With r2SCAN meta-GGA, we obtain for calcium yttrium rhodium germanide (CaYRhGe2) (C2/m) an elastic constant C46 of -1.1 GPa.

Calculations on LaNiRhSnAs (P4/nmm) with r2SCAN meta-GGA yield an interband contribution to ε2 at 3 eV of 8.4 and an interband contribution to ε2 at 5 eV of 8.5.

With r2SCAN meta-GGA, we obtain for barium silicide (BaSi6) (Cmcm) an average interband contribution to Im(ε) in the 800–2500 nm range of 15.

Calculations on Zr2Zn intermetallic (Cmcm) with r2SCAN meta-GGA yield a g(EF) of 0.73 per eV per atom.

With r2SCAN+rVV10, we obtain for Sr6Pd2Cu (C2/m) a volume-specific absorption cross-section σ_abs/V of a small sphere in H₂O (400–700 nm) of 46 μm²/μm³ and a volume-specific absorption cross-section σ_abs/V of a small sphere in H₂O (700–1350 nm) of 7.3 μm²/μm³.

With r2SCAN+rVV10, we obtain for TlCuNpTe3 (Cmcm) an atomic volume of 30.5 Å³ per atom.

Calculations on niobium chromium manganese boride (Nb2CrMn5B2) (P4/mbm) with r2SCAN meta-GGA yield a total magnetic moment per atom of 0.59 μB per atom.

Calculations on C11H9ClN2O4 (P-1) with r2SCAN+rVV10 yield a conduction-band density-of-states effective mass of 10 m₀, an effective DOS Nc (T = 300 K) of 8.4e+20 cm⁻³, an energy separation to the next conduction band of 0.04 eV, a hole effective mass of 4.9 m₀, a hole DOS mass mdh of 5.6 m₀ and an effective valence band density of states (300 K) of 3.3e+20 cm⁻³.

Calculations on Ba2AgPuO6 (C2/m) with r2SCAN+U yield a minimum plutonium–oxygen bond distance d_min of 2.01 Å, a minimum silver–oxygen bond distance d_min of 2.36 Å and a minimum barium–oxygen bond distance d_min of 2.68 Å.

Calculations on Cs2NaCrH6 (P-3m1) with r2SCAN meta-GGA yield an electron effective mass of 1.20 m₀.

With r2SCAN shifted to the HSE06 gap, we obtain for strontium rhodium fluoride (Sr2RhF7) (P21/c) a long-wavelength index of refraction of 1.59, an ion-clamped dielectric constant of 2.51, a n at 589 nm of 1.60, a long-wavelength Δn of 0.024, a double refraction for 589 nm light of 0.026 and an Abbe number of 62.

With r2SCAN meta-GGA, we obtain for Mn4Cu2Ga3 intermetallic (P-6m2) an atomic volume of 14.0 Å³ per atom.

With r2SCAN meta-GGA, we obtain for scandium ruthenium carbide (Sc2Ru2C3) (C2/m) an elastic constant C11 of 268 GPa, an elastic constant C12 of 137 GPa, an elastic constant C13 of 152 GPa, an elastic constant C22 of 263 GPa, an elastic constant C23 of 79.2 GPa and an elastic constant C33 of 399 GPa.

Calculations on copper gallium sulfide (Cu2GaS3) (Imm2) with r2SCAN meta-GGA yield a magnitude of CQ(Ga) of 10.8 MHz and a Ga NQR frequency ν_NQR (highest line) of 5.76 MHz.

With r2SCAN meta-GGA, we obtain for Sr2Pd3Zn intermetallic (P63/mmc) a Pd 4d orbital occupancy per atom of 9.6, a centroid of the occupied Pd 4d PDOS (EF = 0) of -2.85 eV, a Zn 3d orbital occupancy per atom of 10 and a centroid of the occupied Zn 3d PDOS (EF = 0) of -7.36 eV.

Calculations on TiAtCl2 (Amm2) with HSE06 hybrid DFT yield a size of the largest magnetic moment inside any titanium atomic sphere of 0.75 μB.

With r2SCAN meta-GGA, we obtain for CaCu2Ga2 intermetallic (P4/nmm) an atomic volume of 17.4 Å³ per atom.

Calculations on bismuth scandium sulfide (BiSc8S4) (I4/m) with r2SCAN meta-GGA yield an elastic constant C16 of 15.7 GPa.

With r2SCAN meta-GGA, we obtain for CuAg9 (Cmmm) a volume-specific absorption cross-section σ_abs/V of a small sphere in H₂O (400–700 nm) of 50 μm²/μm³ and a volume-specific absorption cross-section σ_abs/V of a small sphere in H₂O (700–1350 nm) of 0.38 μm²/μm³.

Calculations on barium silver gallium germanide (BaAgGa2Ge) (Imm2) with r2SCAN meta-GGA (remark: metallic, and in good metals electrons carry most of the heat) yield a K/μ of 1.87, a compressional wave velocity of 3.81 km s⁻¹, a shear-wave speed cs of 2.13 km s⁻¹, a Debye velocity of 2.37 km s⁻¹, a Debye temperature of 249 K and an amorphous limit of the lattice thermal conductivity of 0.56 W m-1 K-1.

With r2SCAN meta-GGA, we obtain for cesium potassium thorium fluoride (CsKThF6) (P-31c) an electric field gradient Vzz at F of 0.76 ×10²¹ V/m² and a (Vxx − Vyy)/Vzz at the F site of 0.21.

With r2SCAN meta-GGA, we obtain for SnGeF6 (C2/c) a Sn 5s orbital occupancy per atom of 1.8, a Sn 5s-band center vs. VBM (occupied states) of -2.31 eV, a Sn 5p orbital occupancy per atom of 0.7, a Sn 5p-band center vs. VBM (occupied states) of -3.73 eV, a Ge 4s orbital occupancy per atom of 0.5 and a Ge 4s-band center vs. VBM (occupied states) of -8.45 eV.

Calculations on wurtzite BeO (P63mc) with HSE06 hybrid DFT yield a theoretical direct gap Eg^dir of 9.58 eV and a bandgap calculated with spin–orbit coupling (SOC) of 9.58 eV. In the lab, BeO (P63mc) shows a band gap of 10.59 eV (ground-state structure, not zinc-blende) and a band gap of 10.59 eV (ground-state structure, not zinc-blende; at Γ).

With r2SCAN meta-GGA, we obtain for YScNi2 intermetallic (Fm-3m) a reflectance trough wavelength of 450 nm and a R_min at the reflectivity dip of 39 %.